r²SCAN gives hexagonal YScPt (space group P-62m) a ρλ product along the least favorable axis of 38.1 ×10⁻¹⁶ Ω m². r2SCAN+U gives monoclinic SrEu2NpO6 (space group C2/m) a ρλ product along the least favorable axis of 287 ×10⁻¹⁶ Ω m². r²SCAN predicts that tetragonal Ba2Cu3ZnGe4 (space group P-4m2) has a ρλ product along the least favorable axis of 33.6 ×10⁻¹⁶ Ω m². r²SCAN gives tetragonal ZrPdPtAu (space group I-4m2) a ρλ product along the least favorable axis of 17.7 ×10⁻¹⁶ Ω m².